According to transition-state theory on optB88-vdW//r²SCAN+rVV10, (benzene)(1,3-cyclohexadiene)ruthenium adsorbed on bare Pt(111) slab (1.07 nm² surface unit cell) (remark: not checked against measurements; a lower, reacted state exists; its electronic state is in doubt) has a Arrhenius activation energy of molecular desorption (250 °C) of 1.46 eV, a log10 of the rate constant of molecular desorption in s⁻¹ (150 °C) of 1.3, a log10 of the rate constant of molecular desorption in s⁻¹ (250 °C) of 4.7, a log10 of the rate constant of molecular desorption in s⁻¹ (350 °C) of 6.9 and a log10 of the rate constant of molecular desorption in s⁻¹ (450 °C) of 8.5.
At the LAK on r²SCAN geometries level, an H atom (neighbours In at 1.94 Å (which has 5 O), Ga at 2.05 Å (5 O), In at 2.29 Å (5 O); nearest O at 2.59 and 2.61 Å) at an O vacancy holding one H (charge -1; as H on metal; the missing O was bonded to 3 In and 1 Ga; nearest metals Ga at 2.0 Å, In at 2.3 Å, In at 2.3 Å, In at 2.8 Å and Zn at 3.5 Å) in amorphous In-Ga-Zn-O (In:Ga:Zn = 3:2:1) (remark: such values missed their lab check, which had only other elements; a learned potential made the glass; it may ionize in a larger cell; metals trap two of the electrons, and in HSE06 such forms are almost never as stable as charge +1; includes a lasting rearrangement of the glass) shows a quadrupole coupling C_Q of ²H of 0.024 MHz and a field-gradient asymmetry η of 0.53.
According to r²SCAN-D4//ωB97X-D3(BJ), the gas-phase electron-impact dissociative ionization e + MoClBr → MoCl⁺ + Br + 2e (remark: not checked against measurements) has a thermochemical threshold energy at 0 K of 11.70 eV.
According to rev-vdW-DF2, a parallel bilayer of MgCl2 on H-MoTe2 in AbA BcA stacking (registry given bottom first, anions in caps, strained to a shared lattice constant a) (remark: not checked against measurements) has an electrostatic potential step (vacuum above minus below) of 178.3 mV, an interlayer shear mode of rigid layers of 16.8 cm-1 and an interlayer breathing mode of rigid layers of 34.5 cm-1.
At the r²SCAN-D4//ωB97X-D3(BJ) (ωB97X-V for some structures) level, the product-side complex on the gas-phase ligand-exchange pathway from Co(CH2CHCH2)(CO)3 + Zn(C2H5)2 to Co(C2H5)(CO)3 + Zn(CH2CHCH2)(C2H5) (S = 0) (remark: not checked against measurements) shows an enthalpy at 298 K relative to the separated reactants of 20.4 kJ/mol.
According to r²SCAN+rVV10 on rev-vdW-DF2 geometries, an ordered monolayer of the phosphonic acid C18H39O3P (R-PO(OH)2 → RPO3* + H2, R = octadecyl) on bare (100)-oriented TiN surface (packing density 3.74 molecules/nm², 1 per supercell) (remark: this kind of calculation missed its lab check; such changes were mostly too negative) has a change in work function on coating of 0.83 eV.
At the rev-vdW-DF2//r²SCAN+rVV10 level, bare Cu(111) following sulfur adsorption, 1.5 × 10¹⁴ cm⁻² S added (surface unit cell of 0.66 nm²) (remark: r2SCAN+rVV10 missed its lab check on level shifts) shows a work function of 5.31 eV and a change in work function from the unmodified surface of 0.25 eV.
According to transition-state theory on HSE06-D3(BJ)//r²SCAN+rVV10, the reaction [C4H10O3P]* + Mo(CO)6 → [C4H10O3P]Mo(CO)5* + CO at a full inhibitor layer of butylphosphonic acid (bound by BuPO3H2 + OH* → PC4H10O3* + H2O; 3.4 per nm²), less one molecule per cell, on amorphous SiO2 with 4.1 OH per nm² (1.45 nm² cell, gas at 10 Pa) (remark: not checked against measurements; an unconfirmed saddle; one patch of a glass that a learned potential made; the separated products may be too high; the slab has a lower form; with estimated vibrations) has a log10 of the net rate per site in s⁻¹, ignoring competing reactions (150 °C) of -5.5, a log10 of the net rate per site in s⁻¹, ignoring competing reactions (250 °C) of -4.5 and a log10 of the net rate per site in s⁻¹, ignoring competing reactions (350 °C) of -3.8.
At the r²SCAN on r²SCAN+rVV10 geometries level, an O atom (bonded to C and Si, and to Al of the surface) of intact adsorbed SiMe3(OMe) on NiAl(110) (clean surface) (coverage 1.08 × 10¹⁴ cm⁻²) (remark: the hole is probably overscreened in this small cell) shows a Bader charge of O (with the core hole, counting its charge) of -0.88 e and an adsorbate's gain of Bader electrons with the core hole (which overstates the charge transfer) of 0.30.
According to rev-vdW-DF2//r²SCAN+rVV10, the reaction [C4H4N]* + Hf(NMe2)4 → NMe2* + [C4H4N]Hf(NMe2)3 (Hf(NMe2)4 = tetrakis(dimethylamido)hafnium) at a full inhibitor layer of pyrrole (bound by pyrrole + OH* → C4H4N* + H2O; 3.3 per nm²), less one molecule per cell, on amorphous HfO2 surface with an OH density of 6.7 nm⁻² (1.19 nm² surface unit cell) (remark: not checked against measurements; from a constrained structure, not a true saddle; one patch of a glass that a learned potential made; the products lie above the transition state) has a transition-state energy (relative to the separated reactants) of -0.29 eV.
At the DFT (r2SCAN) level, an In atom (bonded to 6 O; to 5 O without the defect; 3.77 Å from the defect) at interstitial H (charge -1; as H on metal; nearest metals In at 1.8 Å, In at 1.9 Å, Ga at 2.8 Å, In at 3.4 Å and Ga at 3.5 Å) in amorphous In-Ga-Zn oxide (In:Ga:Zn = 2:1:1) (remark: such values missed their lab check, which had only other elements; a learned potential made the glass; usually not the lowest form at this charge) shows a quadrupole coupling C_Q of ¹¹⁵In of 253 MHz and a field-gradient asymmetry η of 0.84.
According to LAK on r²SCAN geometries, an O atom (bonded to 1 Ga and 3 Zn; 2.48 Å from the defect) at an O vacancy (charge +2; the missing O was bonded to 2 In and 1 Ga; nearest metals In at 2.2 Å, Ga at 2.5 Å, Zn at 3.2 Å, Zn at 3.3 Å and In at 3.3 Å) in amorphous In-Ga-Zn-O (In:Ga:Zn = 5:1:6) (remark: such values missed their lab check; a learned potential made the glass; includes a lasting rearrangement of the glass) has a quadrupole coupling C_Q of ¹⁷O of 3.46 MHz.
At the DFT (PBEsol) level, the band of the bend of GeH bonded to Ge and two Si (2 modes per cell) at the reacting site after the step SiH2Cl2(g) → SiHCl2* + H* (at two bonded surface atoms (bare Ge and bare Ge)) on Si(110) slab with H atoms on the remaining surface sites (1.3 nm² supercell) (remark: not checked against measurements; the product may have lower forms) shows an infrared intensity (per cell, field normal to the surface) of 0.4 km/mol.
At the ωB97M-V//ωB97X-D3(BJ) level, gaseous ReO(OMe) (name: methoxooxorhenium) shows a Re 6s share of the orbital emptied by vertical ionization of 55 %, a Re 5d share of the orbital emptied by vertical ionization of 38 %, a O 2p share of the orbital emptied by vertical ionization of 6 % and a root-mean-square radius of the orbital emptied by vertical ionization of 1.6 Å.
At the scalar-relativistic LDA level, an isolated pair of neutral B and Pt atoms (lowest electronic state found, spin-unrestricted) (remark: unlike r2SCAN's) shows a net number of unpaired spins (0.2 Å apart) of 1 and a net number of unpaired spins (0.25 Å apart) of 1.
At the ωB97X-D3(BJ) level, gaseous Ga(CH2Ph)Cl2⁺ (doublet, cation of: (benzyl)dichlorogallium) shows a zero-point energy of 3.305 eV.
According to DFT (PBEsol), Zn and V co-doped wurtzite AlN (16.7% and 8.33% of cation sites, respectively) (zero external stress, random alloy modelled by one Al36Zn8V4N48 SQS) (remark: the same calculation in r2SCAN+rVV10 missed its lab check; the gap is narrow, which makes responses unsure) has an optical permittivity perpendicular to c of 5.77 and an optical permittivity along c of 6.22.
According to hybrid DFT (HSE06), an O vacancy near the interface of HfO2/SiO2 on Si(001) (interface 1: SiO2 on upper Si(001) face, distance into amorphous SiO2: 2.2 Å, nearest neighbors of site: 2 Si) (remark: one site in one model; shallow levels aren't counted) has a stable charge across the gap of Si of 0.00 e.
At the PBEsol on HSE06 geometries level, iron at the zirconium position in monoclinic zirconium oxide (charge 0, spin 2, about C1 symmetry, nucleus: Fe with 6 O at 1.82 to 2.31 Å, part of the defect and with the most spin) (remark: transition-metal guests' couplings missed their lab check; the ground state is unsure; the orbital term is left out, and may be large) shows an isotropic ⁵⁷Fe hyperfine coupling a of -12.8 MHz and an axial ⁵⁷Fe hyperfine coupling b (A∥ = a + 2b) of 3.53 MHz.
According to r²SCAN+rVV10 on rescaled r²SCAN geometries, O at a vacancy trap on the Al sublattice of Al3 Ru2 (I4/mmm) (the lowest of the inequivalent Al sites, O next to 4 Al and 1 Ru, one Ru atom moved from its own site to a site of Al, including the vacancy's formation, O taken from O2 gas, removed Al referred to the pure element) (remark: not checked against measurements) has a solution energy (without zero-point energy) of 0.86 eV and a solution energy (with zero-point energy from r2SCAN) of 0.89 eV.
According to hybrid DFT (HSE06), La on Si's site in Si2ON2 (Cmc21) (remark: this charge state isn't settled) has a distance from the La atom to its nearest neighbour, O (charge +3) of 2.17 Å, a displacement of the La atom from the lattice site (charge +3) of 2.47 Å, a distance from the La atom to its nearest neighbour, O (charge +1) of 2.13 Å, a displacement of the La atom from the lattice site (charge +1) of 1.95 Å, a distance from the La atom to its nearest neighbour, O (charge 0) of 2.12 Å and a displacement of the La atom from the lattice site (charge 0) of 1.87 Å.
According to DFT (PBEsol), a rutile TiO2 supercell (8 formula units) containing 1 oxygen vacancy and 2 Ga substituting for Ti (most stable arrangement found, (001)-oriented film, +2% in-plane biaxial strain, P1 symmetry, axes of the ideal rutile cell, a ≤ b) (remark: not checked against measurements; the cell is polar, so this may be a frozen ferroelectric's response; undoped rutile TiO2 comes out much too soft; includes local shifts around the defects) has an ionic polarization from formal charges of 12.1 μC/cm².
At the r²SCAN ΔSCF on HSE06 geometries level, a Si atom (bonded to 3 O at 1.62 to 1.66 Å and 1 Si at 2.53 Å; 1.3 Å from the defect's centre; 2.2 Å into the amorphous SiO2 from the interface) at an O vacancy (charge 0; 2.5 Å into the amorphous SiO2 from the interface) in a stack of SiO2/Si(001) (model 2) (remark: atoms' shifts narrowly missed their lab check; one small model of the interface; the frozen core made Si's shifts 12% too large in test molecules; includes this model's interface dipole) shows a core-level Si 2p binding-energy shift (relative to the mean line inside the Si without the defect) of 3.46 eV.
According to DFT (PBEsol), Pca2₁ Hf0.5Zr0.5O2 with 12.5% Fe on cation sites, compensated by vacancies on 3.12% of O sites (0 GPa, Hf14Zr14Fe4O62 quasirandom supercell, single configuration, single domain, 1-axis on the long axis, 3-axis on the polarization vector as defined from cubic fluorite) (remark: not checked against measurements) has a piezoelectric constant e33 of -1.40 C/m², a piezoelectric constant e31 of -1.70 C/m², a piezoelectric constant e32 of -1.67 C/m², a piezoelectric constant e15 of -0.19 C/m² and a piezoelectric constant e24 of 0.47 C/m².